Relaxed structures from a DFT study of interstitial O near the interface of HfO2/SiO2 on Si(001)

They can include metastable forms and reference structures, such as a clean host or a free molecule. Learned potentials proposed many of the starting structures, and made any amorphous part.

A periodic cell (H4Hf33O131Si122, charge -2), relaxed in r2SCAN:
290
Lattice="10.8885 0 0 0 10.8885 0 1.0762 -0.3654 37.9438" pbc="T T T"
O 2.868 2.733 0.177
O 8.326 8.119 0.22
Si 9.482 9.263 0.243
Si 4.054 3.853 0.264
Si 2.027 7.048 0.34
Si 1.607 1.729 0.413
Si 4.125 9.4 0.419
Si 7.526 1.788 0.547
Si 7.21 6.968 0.469
Si 9.197 3.573 0.596
Si 0.259 8.136 1.521
Si 2.84 0.054 1.617
Si 5.691 2.776 1.638
Si 8.503 0.016 1.702
Si 3.044 5.463 1.699
Si 5.648 8.19 1.735
Si 8.315 5.38 1.781
Si 0.112 2.758 1.851
Si 4.286 1.38 2.972
Si 9.795 6.79 2.982
Si 1.537 9.522 2.987
Si 7.048 9.571 3.036
Si 6.936 4.099 3.148
Si 1.575 4.159 3.057
Si 4.349 6.801 3.118
Si 9.791 1.29 3.19
Si 5.638 0.02 4.378
Si 2.936 2.738 4.37
Si 8.353 2.701 4.435
Si 0.221 5.484 4.43
Si 2.917 8.183 4.38
Si 8.413 8.16 4.36
Si 5.649 5.461 4.524
Si 0.262 10.827 4.486
Si 1.61 1.366 5.782
Si 6.984 1.358 5.78
Si 4.254 4.079 5.8
Si 9.738 4.085 5.77
Si 1.57 6.84 5.778
Si 7.061 6.83 5.797
Si 4.289 9.537 5.758
Si 9.738 9.491 5.793
Si 8.362 -0.011 7.114
Si 0.212 2.718 7.129
Si 5.635 2.722 7.139
Si 2.909 5.466 7.136
Si 5.661 8.181 7.135
Si 2.951 0.01 7.157
Si 8.392 5.441 7.16
Si 0.206 8.15 7.164
Si 4.31 1.371 8.527
Si 9.714 1.352 8.481
Si 1.557 4.106 8.492
Si 6.996 4.074 8.5
Si 4.291 6.804 8.498
Si 9.741 6.798 8.538
Si 1.567 9.522 8.503
Si 7.023 9.54 8.504
Si 11.052 -0.03 9.84
Si 2.944 2.773 9.841
Si 5.685 0.014 9.875
Si 8.337 2.694 9.859
Si 5.641 5.435 9.868
Si 11.088 5.428 9.89
Si 2.945 8.174 9.867
Si 8.361 8.168 9.877
Si 1.553 1.374 11.09
Si 9.672 4.069 11.207
Si 1.574 6.808 11.223
Si 6.982 6.81 11.226
Si 4.343 9.534 11.217
Si 7.013 1.345 11.3
Si 4.304 4.091 11.279
Si 9.694 9.524 11.275
Si 2.957 0.087 12.431
Si 11.043 2.64 12.455
Si 2.949 5.499 12.614
Si 8.325 5.451 12.581
Si 5.672 8.169 12.642
Si 11.095 8.156 12.587
Si 8.314 -0.057 12.711
Si 5.656 2.714 12.673
Si 1.508 4.035 13.729
Si 1.652 9.591 13.753
Si 9.719 6.796 13.945
Si 4.259 1.315 13.979
Si 9.764 1.303 13.951
Si 6.987 4.119 14.029
Si 4.242 6.902 14.051
Si 6.988 9.46 14.178
Si 2.583 2.522 15.115
Si 10.917 5.168 15.108
Si 0.536 0.147 15.191
Si 8.688 2.957 15.19
Si 3.26 8.747 15.227
Si 5.812 5.742 15.344
Si 5.076 10.381 15.264
Si 8.228 7.811 15.485
O 1.541 1.363 15.601
O 9.813 4.064 15.659
O 7.03 6.742 15.773
H 0.806 5.78 16.205
O 8.084 2.197 16.486
O 2.915 3.362 16.453
O 11.204 10.206 16.583
H 5.357 -0.09 16.666
O 5.043 5.392 16.728
O 2.465 8.585 16.67
O 8.929 8.044 16.941
Si 1.287 9.31 17.564
O 6.415 3.573 17.891
Si 7.781 2.705 18.009
Si 2.497 3.367 18.033
O 10.005 5.867 18.054
O 0.991 3.965 18.22
Si 5.243 4.654 18.163
Si 9.772 7.46 18.231
O 11.22 8.194 18.225
O 9.156 3.429 18.476
O 2.602 1.856 18.559
O 3.763 4.186 18.658
O 2.03 10.201 18.678
Si 10.402 4.457 18.804
O 7.34 1.439 18.866
O 5.845 5.611 19.305
Si 2.062 0.698 19.551
O 8.955 7.749 19.603
O 11.42 1.089 19.892
O 6.569 10.044 19.915
Si 7.464 0.496 20.17
O 9.06 0.176 20.275
O 10.506 4.656 20.369
Si 6.3 5.231 20.835
O 2.939 0.594 20.88
Si 10.283 0.927 21.01
O 7.711 4.503 21.011
Si 9.186 7.959 21.214
Hf 5.967 8.822 21.334
O 5.208 4.175 21.44
O 7.078 1.232 21.535
O 6.336 6.703 21.517
O 10.416 8.859 21.518
O 3.245 5.805 21.677
O 9.961 2.332 21.766
O 4.099 8.282 21.806
Hf 9.443 4.306 22.016
O 9.215 6.547 22.044
O 7.867 8.605 22.02
O 2.771 3.208 22.177
Si 3.838 4.406 22.235
O 1.521 7.675 22.22
O 10.757 0.184 22.369
Si 3.008 7.235 22.38
O 5.518 10.267 22.629
Hf 3.038 1.093 22.823
Hf 0.672 9.266 23.137
O 11.121 4.802 23.171
O 2.568 9.983 23.214
Hf 7.569 6.804 23.382
Hf 6.706 0.941 23.468
O 4.817 1.941 23.539
O 1.378 1.825 23.575
O 8.344 2.697 23.608
O 6.378 5.156 23.759
O 3.779 4.63 23.88
Hf 10.144 1.462 23.953
O 8.762 5.141 24.026
O 3.363 7.268 24.048
Hf 1.706 3.81 24.106
O 5.857 7.755 24.067
Hf 4.407 9.306 24.162
O 8.392 0.325 24.47
Hf 10.435 6.135 24.724
O 11.481 7.905 24.705
O 8.76 7.598 24.803
O 10.965 10.636 24.779
O 3.534 0.41 25.046
Hf 7.424 3.848 24.999
Hf 4.989 6.02 24.968
O 5.958 10.331 25.052
O 10.914 3.018 25.237
O 6.604 1.911 25.402
O 1.365 5.514 25.423
Hf 4.516 2.301 25.594
O 2.638 3.038 25.807
O 5.494 4.128 25.953
Hf 2.156 7.357 26.037
O 3.714 8.825 26.055
Hf 7.329 -0.057 26.335
O 6.744 6.3 26.28
O 3.742 6.089 26.519
O 9.82 6.032 26.609
O 8.914 9.623 26.551
Hf 10.703 10.465 26.749
Hf 8.367 7.632 26.814
O 7.959 3.819 26.929
O 1.349 9.13 26.945
Hf 3.117 10.583 26.925
O 1.524 0.852 27.016
O 9.872 1.431 26.986
Hf 0.931 2.771 27.092
O 4.542 1.19 27.331
O 6.716 8.982 27.472
Hf 6.515 4.998 27.897
O 7.23 1.163 28.005
O 1.922 6.891 28.084
O 10.017 7.871 28.146
O 10.378 3.908 28.181
Hf 8.842 2.511 28.31
O 2.242 3.832 28.29
O 4.899 3.828 28.543
Hf 3.425 5.513 28.495
O 8.048 6.164 28.594
Hf 9.988 5.855 28.769
O 5.233 6.559 28.785
O 2.825 9.731 28.9
O 10.673 10.332 28.885
Hf 0.864 8.508 29.004
Hf 5.581 1.897 29.078
Hf 5.85 8.512 29.22
O 0.896 1.926 29.417
O 7.273 3.438 29.382
O 5.418 10.593 29.581
O 3.735 1.553 29.91
O 9.22 1.848 30.232
Hf 2.37 3.009 30.161
O 11.127 6.899 30.18
O 7.407 8.311 30.303
O 2.91 5.156 30.381
Hf 3.64 10.411 30.52
Hf 10.896 0.502 30.559
O 9.554 4.632 30.774
O 4.529 8.574 30.891
O 0.928 9.361 30.914
O 5.869 2.473 31.224
Hf 7.919 3.205 31.337
O 1.957 0.843 31.617
O 1.094 3.715 31.671
Si 7.721 8.441 31.874
Si 10.6 4.5 31.985
O 3.531 3.404 32.058
O 7.107 4.907 32.067
Hf 11.172 7.856 32.11
O 2.429 7.223 32.232
O 9.178 7.877 32.17
O 9.895 0.116 32.287
O 7.463 9.973 32.32
Hf 2.535 5.195 32.432
Si 4.847 2.597 32.479
O 7.827 1.732 32.672
O 11.241 5.813 32.673
O 6.541 7.588 32.699
O 3.231 9.836 32.728
Si 8.424 0.261 32.915
O 4.258 1.133 32.908
O 4.764 5.948 32.925
Hf 4.109 7.968 32.867
Si 2.752 0.468 32.993
Si 6.412 5.945 33.046
O 9.822 3.573 33.108
O 5.449 3.307 33.838
O 11.217 8.723 33.928
O 1.937 0.777 34.329
O 2.478 5.209 34.417
O 7.22 5.856 34.481
O 8.286 0.062 34.552
Si 10.013 3.436 34.744
O 3.482 7.638 34.79
O 11.535 2.889 35.129
O 8.829 2.505 35.31
O 9.653 4.903 35.323
O 9.301 7.457 35.268
Si 10.8 8.135 35.346
Si 1.977 1.949 35.445
O 3.508 2.528 35.371
Si 5.131 2.793 35.351
Si 2.508 6.483 35.397
Si 7.835 1.24 35.547
O 6.223 1.576 35.538
Si 8.506 6.06 35.451
O 11.89 7.011 35.753
O 5.452 3.796 36.617
O 10.82 9.221 36.607
O 1.88 1.252 36.92
O 2.928 5.901 36.881
O 7.863 6.007 36.959
O 8.158 0.762 37.062
H 10.786 3.647 37.23
H 5.856 9.614 37.161
O 4.111 7.909 37.901

A periodic cell (H4Hf33O131Si122, charge -1, net moment 1 μB), relaxed in r2SCAN:
290
Lattice="10.8885 0 0 0 10.8885 0 1.0762 -0.3654 37.9438" pbc="T T T"
O 2.867 2.74 0.202
O 8.329 8.122 0.245
Si 9.483 9.265 0.231
Si 4.053 3.858 0.251
Si 2.029 7.046 0.323
Si 1.605 1.732 0.405
Si 4.129 9.405 0.406
Si 7.529 1.792 0.529
Si 7.211 6.967 0.458
Si 9.202 3.578 0.583
Si 0.263 8.137 1.526
Si 2.844 0.057 1.617
Si 5.694 2.778 1.64
Si 8.502 0.02 1.702
Si 3.043 5.465 1.704
Si 5.649 8.194 1.733
Si 8.319 5.379 1.781
Si 0.109 2.761 1.853
Si 4.288 1.383 2.966
Si 9.796 6.791 2.976
Si 1.54 9.525 2.983
Si 7.05 9.572 3.029
Si 6.938 4.101 3.145
Si 1.575 4.159 3.051
Si 4.349 6.806 3.112
Si 9.789 1.294 3.188
Si 5.641 0.024 4.379
Si 2.937 2.738 4.375
Si 8.354 2.705 4.442
Si 0.22 5.484 4.433
Si 2.918 8.187 4.384
Si 8.414 8.161 4.363
Si 5.649 5.463 4.525
Si 0.263 10.828 4.487
Si 1.609 1.367 5.78
Si 6.985 1.359 5.781
Si 4.256 4.081 5.799
Si 9.739 4.088 5.771
Si 1.572 6.84 5.776
Si 7.061 6.831 5.795
Si 4.291 9.541 5.757
Si 9.74 9.492 5.791
Si 8.364 -0.011 7.119
Si 0.213 2.719 7.136
Si 5.636 2.724 7.144
Si 2.91 5.466 7.141
Si 5.662 8.183 7.139
Si 2.951 0.011 7.162
Si 8.391 5.442 7.165
Si 0.207 8.152 7.168
Si 4.309 1.373 8.527
Si 9.714 1.353 8.483
Si 1.558 4.107 8.494
Si 6.996 4.075 8.503
Si 4.293 6.805 8.498
Si 9.74 6.799 8.538
Si 1.569 9.524 8.503
Si 7.023 9.54 8.506
Si 11.052 -0.03 9.848
Si 2.944 2.773 9.849
Si 5.685 0.015 9.881
Si 8.338 2.694 9.869
Si 5.642 5.436 9.877
Si 11.089 5.429 9.895
Si 2.945 8.175 9.873
Si 8.361 8.167 9.885
Si 1.555 1.372 11.094
Si 9.673 4.071 11.209
Si 1.574 6.809 11.224
Si 6.983 6.81 11.231
Si 4.345 9.532 11.218
Si 7.012 1.345 11.305
Si 4.304 4.091 11.284
Si 9.694 9.524 11.278
Si 2.958 0.086 12.443
Si 11.045 2.64 12.466
Si 8.327 5.449 12.595
Si 2.948 5.5 12.62
Si 11.094 8.154 12.596
Si 8.313 -0.059 12.719
Si 5.656 2.714 12.684
Si 5.673 8.17 12.653
Si 1.507 4.039 13.732
Si 1.654 9.587 13.756
Si 4.26 1.314 13.988
Si 9.765 1.299 13.951
Si 6.986 4.117 14.037
Si 9.722 6.794 13.953
Si 4.239 6.904 14.052
Si 6.988 9.461 14.186
Si 2.58 2.527 15.127
Si 10.921 5.168 15.128
Si 0.536 0.142 15.206
Si 8.688 2.95 15.207
Si 3.259 8.746 15.243
Si 5.08 10.386 15.281
Si 5.807 5.741 15.361
Si 8.231 7.81 15.5
O 1.536 1.365 15.592
O 9.816 4.058 15.654
O 7.03 6.741 15.764
H 0.814 5.778 16.221
O 8.084 2.184 16.491
O 2.907 3.369 16.457
O 11.207 10.197 16.585
H 5.369 -0.086 16.68
O 5.029 5.401 16.733
O 2.46 8.576 16.674
O 8.931 8.043 16.946
Si 1.286 9.302 17.581
O 6.415 3.582 17.859
Si 7.773 2.706 18.018
Si 2.491 3.365 18.045
O 10.001 5.861 18.045
O 0.986 3.965 18.219
Si 5.241 4.653 18.17
Si 9.769 7.45 18.244
O 11.219 8.184 18.226
O 2.596 1.848 18.548
O 9.153 3.426 18.467
O 3.762 4.18 18.66
O 2.035 10.198 18.677
Si 10.396 4.455 18.814
O 7.313 1.448 18.871
O 5.848 5.608 19.304
Si 2.063 0.697 19.556
O 8.947 7.741 19.605
O 11.42 1.082 19.888
O 6.566 10.041 19.91
Si 7.458 0.493 20.171
O 9.057 0.184 20.253
O 10.499 4.66 20.372
Si 6.301 5.231 20.84
O 2.947 0.595 20.877
Si 10.277 0.927 21.004
O 7.71 4.499 21.003
Si 9.183 7.958 21.219
Hf 5.963 8.823 21.338
O 5.206 4.175 21.435
O 7.082 1.227 21.537
O 6.338 6.704 21.515
O 10.418 8.859 21.502
O 3.241 5.802 21.673
O 9.96 2.333 21.755
O 4.095 8.278 21.79
Hf 9.432 4.3 22.029
O 9.212 6.547 22.046
O 7.867 8.609 22.021
O 2.771 3.206 22.173
Si 3.836 4.406 22.233
O 1.517 7.674 22.215
O 10.743 0.18 22.363
Si 3.005 7.235 22.374
O 5.507 10.271 22.626
Hf 3.039 1.092 22.826
Hf 0.67 9.265 23.131
O 11.117 4.8 23.167
O 2.565 9.982 23.207
Hf 7.567 6.809 23.386
Hf 6.701 0.938 23.469
O 4.817 1.945 23.538
O 1.375 1.823 23.567
O 8.349 2.705 23.601
O 6.377 5.157 23.754
Hf 10.142 1.461 23.949
O 3.777 4.631 23.877
O 8.759 5.144 24.026
O 3.362 7.271 24.041
Hf 1.703 3.809 24.101
O 5.854 7.76 24.06
Hf 4.403 9.308 24.163
O 8.39 0.331 24.471
Hf 10.435 6.136 24.72
O 11.48 7.906 24.699
O 8.762 7.602 24.802
O 10.964 10.636 24.775
O 3.532 0.41 25.04
Hf 7.422 3.85 24.998
Hf 4.986 6.021 24.963
O 5.957 10.333 25.047
O 10.914 3.018 25.232
O 6.604 1.914 25.399
O 1.364 5.515 25.417
Hf 4.515 2.306 25.592
O 2.635 3.038 25.802
O 5.492 4.131 25.951
Hf 2.154 7.358 26.032
O 3.713 8.826 26.053
Hf 7.328 -0.057 26.334
O 6.744 6.3 26.274
O 3.741 6.09 26.515
O 8.913 9.625 26.549
O 9.82 6.033 26.607
Hf 10.703 10.467 26.744
Hf 8.366 7.633 26.811
O 7.957 3.819 26.928
O 1.347 9.13 26.94
Hf 3.116 10.585 26.921
O 1.523 0.854 27.015
O 9.873 1.433 26.984
Hf 0.928 2.772 27.086
O 4.54 1.191 27.328
O 6.715 8.981 27.468
Hf 6.513 5 27.893
O 7.228 1.163 28.003
O 1.916 6.889 28.079
O 10.016 7.872 28.144
O 10.377 3.908 28.18
Hf 8.84 2.511 28.306
O 2.24 3.831 28.287
O 4.897 3.827 28.541
Hf 3.422 5.514 28.488
O 8.047 6.163 28.591
Hf 9.987 5.855 28.761
O 5.23 6.559 28.781
O 2.824 9.727 28.894
O 10.673 10.332 28.883
Hf 0.864 8.509 28.997
Hf 5.579 1.896 29.072
Hf 5.85 8.511 29.214
O 0.895 1.925 29.42
O 7.27 3.437 29.381
O 5.412 10.589 29.576
O 3.735 1.551 29.912
O 9.216 1.845 30.232
Hf 2.37 3.009 30.155
O 11.124 6.9 30.18
O 7.407 8.311 30.302
O 2.906 5.16 30.378
Hf 3.635 10.408 30.513
Hf 10.894 0.502 30.554
O 9.552 4.627 30.777
O 4.527 8.571 30.89
O 0.933 9.362 30.91
O 5.872 2.465 31.224
Hf 7.919 3.201 31.331
O 1.959 0.841 31.62
O 1.096 3.715 31.67
Si 7.721 8.444 31.871
Si 10.602 4.5 31.983
O 3.534 3.407 32.054
O 7.109 4.903 32.07
Hf 11.171 7.855 32.096
O 2.428 7.225 32.235
O 9.177 7.882 32.175
O 9.897 0.114 32.288
O 7.46 9.976 32.319
Hf 2.535 5.197 32.421
Si 4.847 2.597 32.474
O 7.831 1.736 32.684
O 11.24 5.814 32.673
O 6.542 7.589 32.698
O 3.238 9.838 32.733
Si 8.425 0.261 32.91
O 4.257 1.142 32.927
O 4.764 5.949 32.925
Hf 4.112 7.969 32.857
Si 2.755 0.467 32.992
Si 6.411 5.946 33.04
O 9.829 3.571 33.113
O 5.449 3.312 33.835
O 11.226 8.719 33.926
O 1.939 0.777 34.331
O 2.474 5.204 34.416
O 7.221 5.858 34.481
O 8.289 0.058 34.552
Si 10.017 3.436 34.742
O 3.488 7.637 34.795
O 11.536 2.891 35.143
O 8.838 2.504 35.325
Si 5.132 2.793 35.34
O 9.655 4.9 35.332
O 9.307 7.456 35.281
Si 10.807 8.13 35.336
Si 1.978 1.951 35.438
O 3.51 2.529 35.388
Si 8.509 6.059 35.441
Si 2.511 6.482 35.385
Si 7.837 1.241 35.536
O 6.226 1.582 35.544
O 11.898 7.014 35.769
O 5.451 3.798 36.615
O 10.821 9.221 36.604
O 1.879 1.254 36.922
O 2.934 5.894 36.876
O 7.865 6.008 36.958
O 8.152 0.758 37.06
H 5.857 9.617 37.149
H 10.807 3.664 37.229
O 4.112 7.911 37.91

A periodic cell (H4Hf33O131Si122), relaxed in r2SCAN:
290
Lattice="10.8885 0 0 0 10.8885 0 1.0762 -0.3654 37.9438" pbc="T T T"
O 2.859 2.738 0.134
O 8.32 8.119 0.189
Si 4.035 3.866 0.278
Si 9.463 9.275 0.257
Si 1.595 1.743 0.413
Si 2.006 7.053 0.364
Si 4.106 9.392 0.403
Si 7.202 6.978 0.49
Si 7.513 1.808 0.563
Si 9.187 3.586 0.594
Si 0.246 8.155 1.532
Si 2.831 0.058 1.6
Si 5.678 2.792 1.644
Si 8.488 0.029 1.706
Si 3.032 5.472 1.712
Si 5.635 8.204 1.732
Si 0.105 2.775 1.847
Si 8.313 5.392 1.787
Si 4.276 1.385 2.964
Si 9.79 6.801 2.987
Si 1.535 9.538 2.987
Si 7.038 9.581 3.036
Si 1.565 4.167 3.062
Si 4.347 6.812 3.119
Si 9.789 1.302 3.185
Si 6.932 4.111 3.15
Si 5.634 0.035 4.373
Si 2.933 2.745 4.365
Si 8.354 2.713 4.431
Si 0.219 5.498 4.431
Si 2.917 8.197 4.376
Si 8.409 8.174 4.357
Si 5.651 5.475 4.524
Si 0.263 10.843 4.482
Si 1.613 1.379 5.778
Si 6.986 1.369 5.772
Si 4.256 4.087 5.791
Si 9.739 4.098 5.765
Si 7.064 6.844 5.794
Si 1.574 6.853 5.773
Si 4.291 9.549 5.753
Si 9.74 9.504 5.784
Si 2.957 0.024 7.15
Si 8.367 0.002 7.104
Si 0.22 2.734 7.122
Si 5.641 2.736 7.128
Si 2.916 5.478 7.125
Si 5.668 8.197 7.128
Si 8.399 5.456 7.153
Si 0.21 8.166 7.153
Si 4.321 1.384 8.515
Si 9.723 1.366 8.466
Si 1.569 4.121 8.482
Si 7.004 4.088 8.487
Si 4.301 6.814 8.483
Si 9.751 6.813 8.528
Si 1.576 9.534 8.489
Si 7.034 9.552 8.495
Si 11.062 -0.017 9.821
Si 8.351 2.712 9.84
Si 2.962 2.789 9.828
Si 2.957 8.186 9.847
Si 5.701 0.028 9.862
Si 11.105 5.448 9.876
Si 5.655 5.451 9.854
Si 8.374 8.182 9.87
Si 1.57 1.383 11.064
Si 9.688 4.088 11.183
Si 1.593 6.827 11.21
Si 6.996 6.82 11.217
Si 4.361 9.539 11.193
Si 7.034 1.363 11.28
Si 4.325 4.108 11.265
Si 9.712 9.541 11.261
Si 2.976 0.092 12.396
Si 11.062 2.657 12.417
Si 2.972 5.519 12.595
Si 8.349 5.465 12.568
Si 5.686 8.182 12.63
Si 11.118 8.18 12.573
Si 8.335 -0.035 12.691
Si 5.685 2.731 12.652
Si 1.529 4.045 13.688
Si 1.679 9.613 13.741
Si 4.287 1.316 13.931
Si 9.796 1.327 13.921
Si 9.744 6.819 13.927
Si 7.025 4.122 14.021
Si 4.262 6.912 14.048
Si 7.007 9.486 14.153
Si 2.626 2.532 15.048
Si 10.95 5.184 15.066
Si 0.572 0.192 15.161
Si 8.741 2.971 15.181
Si 3.284 8.766 15.215
Si 5.097 10.4 15.242
Si 5.864 5.759 15.311
Si 8.25 7.849 15.453
O 1.576 1.404 15.607
O 9.857 4.085 15.673
O 7.068 6.768 15.757
H 0.861 5.804 16.145
O 3.046 3.39 16.366
O 8.185 2.192 16.506
H 5.371 -0.056 16.644
O 11.209 10.25 16.558
O 5.148 5.392 16.728
O 2.484 8.628 16.674
O 8.92 8.098 16.94
Si 1.288 9.353 17.525
Si 2.602 3.396 17.922
O 6.478 3.514 17.922
Si 7.879 2.705 18.01
O 10.051 5.913 17.973
O 1.08 3.98 18.086
Si 5.329 4.632 18.133
Si 9.79 7.5 18.184
O 11.222 8.252 18.227
O 2.721 1.886 18.464
O 9.235 3.478 18.494
O 3.832 4.209 18.627
Si 10.51 4.499 18.643
O 1.991 10.252 18.672
O 7.521 1.472 18.962
O 5.953 5.555 19.309
Si 2.108 0.78 19.452
O 8.991 7.71 19.609
O 0.601 1.329 19.781
O 6.738 10.059 19.979
O 10.711 4.75 20.22
Si 7.597 0.534 20.262
O 9.198 0.263 20.474
O 2.978 0.633 20.801
Si 6.375 5.171 20.828
Si 10.499 1.038 20.999
O 7.821 4.514 21.1
Si 9.209 7.988 21.199
Hf 6.019 8.788 21.288
O 5.266 4.141 21.452
O 6.38 6.648 21.52
O 10.39 8.967 21.483
O 7.11 1.213 21.635
O 3.252 5.759 21.665
Hf 9.707 4.477 21.829
O 10.085 2.4 21.877
O 4.156 8.228 21.858
O 7.875 8.553 22.04
O 9.343 6.589 22.077
O 1.548 7.692 22.124
O 11.326 0.333 22.213
O 2.797 3.161 22.157
Si 3.862 4.358 22.196
Si 3.018 7.193 22.357
O 5.474 10.227 22.571
Hf 3.027 1.038 22.737
Hf 0.675 9.232 23.052
O 11.262 4.82 23.161
O 2.608 9.943 23.244
Hf 7.576 6.659 23.336
Hf 6.575 0.865 23.512
O 4.839 1.888 23.543
O 1.547 1.861 23.769
O 6.447 5.027 23.817
Hf 10.379 1.559 23.859
O 3.82 4.581 23.859
O 8.38 2.111 23.955
O 8.837 4.921 23.957
O 3.338 7.21 24.033
O 9.7 10.391 24.001
O 5.871 7.625 24.055
Hf 4.43 9.207 24.11
Hf 1.815 3.845 24.196
O 11.456 7.855 24.638
Hf 10.411 6.071 24.731
O 8.711 7.476 24.801
O 10.926 10.644 24.821
O 6.161 10.188 24.914
Hf 7.487 3.652 25.021
Hf 5.02 5.932 24.984
O 3.636 0.344 25.082
O 10.931 3.047 25.266
O 6.568 1.702 25.509
O 1.346 5.492 25.479
Hf 4.51 2.193 25.674
O 2.686 3.008 25.913
O 5.556 4.02 25.94
Hf 2.135 7.335 26.011
O 3.688 8.781 26.02
O 6.687 6.28 26.327
O 3.732 6.038 26.505
O 8.593 9.803 26.526
O 9.782 6.033 26.618
Hf 6.795 -0.213 26.756
Hf 8.28 7.609 26.786
O 1.41 0.761 26.9
O 7.974 3.772 26.927
O 1.262 9.121 26.903
Hf 3.001 10.483 26.905
Hf 10.481 10.397 26.962
O 9.891 1.436 27.09
Hf 0.898 2.71 27.147
O 4.684 0.912 27.337
O 6.488 8.843 27.559
Hf 6.493 4.932 27.901
O 9.972 8.006 28.019
O 1.92 6.898 28.076
O 7.239 1.162 28.194
O 10.368 3.929 28.206
O 2.207 3.79 28.318
Hf 8.853 2.519 28.405
O 4.878 3.702 28.48
Hf 3.364 5.462 28.487
O 8.014 6.197 28.55
Hf 9.944 5.87 28.744
O 5.201 6.412 28.843
O 2.766 9.709 28.885
Hf 0.856 8.496 29.011
O 10.602 10.336 28.957
Hf 5.569 1.9 29.203
O 0.888 1.878 29.384
O 7.273 3.489 29.421
Hf 5.744 8.346 29.387
O 5.389 10.503 29.66
O 3.699 1.515 29.894
O 11.05 6.94 30.121
Hf 2.331 2.983 30.199
O 9.25 1.89 30.302
O 2.874 5.128 30.377
O 7.356 8.215 30.372
Hf 3.592 10.374 30.532
Hf 10.891 0.517 30.651
O 9.519 4.673 30.743
O 4.397 8.486 30.902
O 0.923 9.366 30.916
O 5.831 2.508 31.243
Hf 7.905 3.252 31.41
O 1.929 0.868 31.631
O 1.037 3.696 31.664
Si 7.691 8.418 31.94
Si 10.556 4.512 31.962
O 3.488 3.395 32.066
O 7.057 4.942 32.083
O 9.156 7.863 32.201
Hf 11.147 7.874 32.157
O 9.863 0.119 32.325
O 2.379 7.221 32.263
O 7.446 9.967 32.309
Si 4.813 2.612 32.518
Hf 2.497 5.193 32.46
O 11.215 5.822 32.628
O 7.776 1.72 32.653
O 3.204 9.847 32.714
O 6.487 7.603 32.766
Si 8.375 0.26 32.943
O 4.245 1.131 32.898
O 4.709 5.954 32.949
Si 2.737 0.482 33.014
Hf 4.042 7.96 32.964
O 9.738 3.599 33.067
Si 6.359 5.95 33.1
O 5.421 3.33 33.851
O 11.181 8.729 33.941
O 1.913 0.779 34.333
O 2.417 5.208 34.422
O 7.167 5.845 34.514
O 8.217 0.065 34.562
Si 9.961 3.443 34.728
O 3.396 7.626 34.821
O 11.487 2.888 35.067
O 9.242 7.472 35.245
O 8.768 2.512 35.259
O 3.464 2.558 35.332
O 9.617 4.917 35.283
Si 1.936 1.968 35.449
Si 5.091 2.815 35.379
Si 2.424 6.46 35.444
Si 10.738 8.144 35.37
O 6.172 1.585 35.534
Si 8.467 6.066 35.476
Si 7.783 1.251 35.569
O 11.805 6.986 35.737
O 5.422 3.826 36.617
O 10.794 9.233 36.604
O 1.848 1.282 36.914
O 2.857 5.891 36.906
O 7.851 6 36.977
O 8.136 0.79 37.067
H 5.832 9.597 37.135
H 10.75 3.645 37.209
O 4.101 7.89 37.871
